DFT results

When one impact of a neutral 25 eV Ar atom on β-Si3N4 (0001) with surface densities of 6.0 F and 6.0 NH per square nanometre (incidence along the surface normal, impact parameter 0.15 Å with respect to H at height 0.7 Å and 0.52 Å with respect to N at depth 0.2 Å, surface temperature 0 K, depth counted downward from the top host atom) is calculated with r²SCAN molecular dynamics (remark: one trajectory, not a mean), the E_k(slab) after 1.2 fs is 0.00 eV, the E_k(slab) after 7.1 fs is 0.00 eV, the E_k(slab) after 13 fs is 0.03 eV, the E_k(slab) after 19 fs is 1.29 eV, the E_k(slab) after 26.7 fs is 4.53 eV and the E_k(slab) after 27.6 fs is 5.25 eV.